DFT results

Calculations on cubic ordered Hf₀.₅Zr₀.₅Mn₂ in F4̄3m, No. 216 (-0.5% axial strain in the [110] direction) with HSE06 yield a magnetic moment of 1.81 μ_B/atom.
With r²SCAN, we obtain for FeCoB2 in Imm2 (on the lattice of FeRuB2) a magnetic moment of 0.53 μ_B/atom.